| compound | symmetry | functional | remark | result | measured |
|---|---|---|---|---|---|
| CdSnSb2 | I-42d | DFT (PBEsol) | doubtful | Voigt–Reuss–Hill shear modulus 18.03 GPa; VRH-averaged elastic modulus E 47.46 GPa; elastic tensor component C11 59.40 GPa; elastic tensor component C12 35.10 GPa; elastic tensor component C13 34.87 GPa; elastic tensor component C33 59.18 GPa | - |
| α-germanium | - | DFT (LDA) | - | Voigt–Reuss–Hill shear modulus 55.19 GPa; VRH-averaged elastic modulus E 132.2 GPa; elastic tensor component C11 127.8 GPa; elastic tensor component C12 45.31 GPa; elastic tensor component C44 67.10 GPa | shear modulus = 52 GPa (diamond cubic, 300 K, square root of c44(c11-c12)/2 from single-crystal constants), Young's modulus = 133 GPa (single crystal, 298 K, whisker, along its axis), C11 = 129.8 GPa (diamond structure, elastic wave velocity), C12 = 48.3 GPa (diamond, 300 K), C44 = 66.66 GPa (single crystal, 298 K) |
| hexagonal NbCo6Ge6 | #191 | MACE-MPA-0 (machine-learned potential) | - | Voigt–Reuss–Hill shear modulus 77.04 GPa; VRH-averaged elastic modulus E 201.8 GPa; elastic tensor component C11 281.9 GPa; elastic tensor component C12 129.7 GPa; elastic tensor component C13 100.3 GPa; elastic tensor component C33 368.8 GPa | - |
| trigonal Pb3Ge5 | #156 | PET-MAD-S 1.6 (machine-learned potential) | - | Voigt–Reuss–Hill shear modulus 6.11 GPa; VRH-averaged elastic modulus E 17.49 GPa; elastic tensor component C11 59.31 GPa; elastic tensor component C12 21.51 GPa; elastic tensor component C13 43.59 GPa; elastic tensor component C33 72.07 GPa | - |